Computed values

## Li4CaAs2 [R-3m]
PET-OMat-S+D3(BJ) (machine-learned potential) results
elastic tensor component C44: 35.97 GPa
isotropic Poisson ratio (VRH): 0.143
longitudinal acoustic velocity (polycrystalline average): 5.732 km s⁻¹
isotropic aggregate VS: 3.700 km s⁻¹
Debye temperature from elastic constants: 471.9 K

## montroydite (mercuric oxide), under +1.12% shear between [100] and [001]
PET-OMAD-S+D3(BJ) (machine-learned potential) results
remark: without LO-TO splitting
ω_max(Γ): 576 cm⁻¹

## Cu2NiSiO4 [P2/m], +1.6% uniaxial strain along [001]
AM05+U results
largest atomic spin magnetic moment: 1.741 Bohr magnetons
strain energy: 1.742 meV atom⁻¹
axial stress under uniaxial loading (tensile positive): 3.846 GPa

## ScAsSe3 [P2_1/m]
PBEsol results
mean atomic volume: 23.8 A^3/atom

## NbNi [P4/mmm]
r²SCAN results
formation enthalpy: -0.13 eV per atom
lab value: NbNi (phase not stated): formation enthalpy -45.2 kJ/mol

## ordered Mg0.5Zn0.5In2O4 [F-43m], -2.25% [111] uniaxial strain
r²SCANh+SOC results
computed min. direct gap: 3.086 eV

## monoclinic nitrogen dioxide, pressurized to 2 GPa
rVV10 results
lowest Γ-point phonon frequency excluding acoustic modes (imaginary reported as negative): 56.33 cm⁻¹

## ScInSnAl [Pmmm]
HSE06 results
formation enthalpy: -0.32 eV per atom

## TiVMoRuN2 [C2]
LDA results
density of states within about 0.4 eV of the Fermi energy: 0.664 states/eV per atom

## YAgO2 [P6_3/mmc]
r²SCAN results
computed min. direct gap: 3.222 eV

## ordered W0.75Mo0.25SO [Pm], -1% [100] uniaxial strain
HSE06+D3(BJ) results
computed min. direct gap: 1.742 eV

## GaSbSSe2 [P3m1]
HSE06+D3(BJ) results
computed bandgap energy: 0.22 eV

## ZrAuGa [P6_3/mmc]
rSCAN results
mean atomic volume: 18.2 A^3/atom

## Cs2Ag2ZrS4 [C222]
r²SCAN results
ρ: 4.376 g/cc
average distance from each atom to its closest neighbor: 2.731 Å
lattice parameter along the a axis: 6.163 Å
unit-cell parameter b: 14.04 Å
c lattice constant: 6.148 Å
mean bond length at the Cs site for 18-fold coordination: 4.009 Å

## nickel oxide [P4_2/mmc]
HSE06 results
lowest Γ-point phonon frequency excluding acoustic modes (imaginary reported as negative): 236.9 cm⁻¹

## CuGa3Sb2Te2 [P-4m2]
PET-OMAD-S (machine-learned potential) results
compression modulus: 51 GPa